DFT results

GGA-PBEsol predicts that CdPb2SnTe4 (#10) has a shear modulus (Hill average) of 21.76 GPa, a Young's modulus (Hill average) of 56.62 GPa, a Poisson's ratio (Hill average) of 0.301, a longitudinal speed of sound in a polycrystal of 3.149 km/s, a transverse speed of sound in a polycrystal of 1.680 km/s and an elastic Debye temperature of 177.7 K.

EAM (force field) predicts that Ti2Ni5Pd (#21) has a transverse speed of sound in a polycrystal of 1.877 km/s and an elastic Debye temperature of 268.8 K.

HSE06+D3 predicts that VSeBr (P21/m) (at 4 GPa) has a largest spin moment on one atom of 2.083 μB.

PET-OMat-S (machine-learned potential) gives CuGaSeTe (#9) an energy of formation of -0.4 eV per atom.

PET-OMat-S (machine-learned potential) gives ordered ZnS0.75Se0.25 (#31) a volume of 21 Å³ per atom.

r²SCAN gives Sc2In2Al3N7 (#160) a lowest optical phonon at the zone centre (negative if imaginary) of 74.68 cm⁻¹, a mean lattice thermal conductivity at 300 K of 8.255 W/(m K), a lattice thermal conductivity across the c axis at 300 K of 9.106 W/(m K) and a mean lattice thermal conductivity at 300 K with a single isotope of each element of 8.260 W/(m K).

r²SCAN gives Ta2WSiC4 (#156) a density of states within about 0.2 eV of the Fermi level of 0.457 states/eV per atom.

r²SCAN predicts that Zr3Sn (#59) has an electron-phonon coupling constant λ of 0.653 and an electrons' mean free path at 300 K of 2.383 nm.